Computed values

PET-OMAD-S (machine-learned potential) predicts that trigonal InAl5As3Sb3 (P3m1, no. 156) ((11-20) biaxial strain, ε = -1.5%) has a strain-induced change in total energy of 4.240 meV atom⁻¹ and a ⟨σ∥⟩ (tension positive) of -1.701 GPa.
GGA-PBEsol gives tetragonal YCuIn3 (I4mm, no. 107) a C33 of 119.4 GPa, a C44 of 34.81 GPa, an orientationally averaged unscreened plasma frequency of 4.034 eV, a free-carrier plasma energy in the ab plane of 4.526 eV, an ωp ∥ c of 2.803 eV and a ρ0λ averaged over transport directions of 26.33 10⁻¹⁶ Ω m².
r2SCAN meta-GGA predicts that tetragonal Lu5In (P4/mmm, no. 123) has a cell volume per atom of 27.6 Å^3/atom.
GGA-PBEsol predicts that rhombohedral Ta2AlC (R3m, no. 160) has a cell volume per atom of 14.1 Å^3/atom.
r2SCAN meta-GGA gives Ba2YTaO6 (C2/m) a formation enthalpy of -3.48 eV per atom.
r2SCAN meta-GGA gives Cs2Na3LiBiAs (Pm) a directionally averaged hole effective mass (harmonic mean) of 0.711 m₀.
GGA-PBEsol gives monoclinic AgAlSnTe2S2 (C2, no. 5) an electron band mass of 0.27 m₀.
HISS predicts that tetragonal ZnHfBi (P4/nmm, no. 129) has a computed band-gap energy of 0.00 eV.
GGA-PBEsol gives HfZrTa2N4 (Pmm2) a softest optical mode frequency at q = 0 (negative if unstable) of 124.0 cm^-1, an EPC constant λ of 0.359 and an electronic MFP λe (T = 300 K) of 7.608 nm.
DFT-LDA predicts that cubic Ti2WNi (Fm-3m, no. 225) has a formation enthalpy of -0.21 eV per atom.
HSE06 hybrid DFT gives Ba2SrAs2 (P-3m1) a formation enthalpy of -1.21 eV per atom.
r2SCAN+D3(BJ)-ATM gives trigonal K3Ta2SbO9 (P-3m1, no. 164) (remark: without LO-TO splitting) a highest Γ-point phonon frequency of 914 cm^-1.
TM predicts that trigonal CrFe2Ir9 (P-3m1, no. 164) has a cell volume per atom of 13.6 Å^3/atom.
GGA-PBEsol predicts that tetragonal HfPd2Ni (I4/mmm, no. 139) has a cell volume per atom of 14.7 Å^3/atom.
HSE12 gives BaAg4La (F-43m) a near-Fermi-level density of states (DOS, window half-width ≈ 0.2 eV) of 0.618 states/eV per atom.
SCAN+rVV10 gives tetragonal BaIr2Sb2 (I4/mmm, no. 139) a near-Fermi-level density of states (DOS, window half-width ≈ 0.2 eV) of 0.509 states/eV per atom.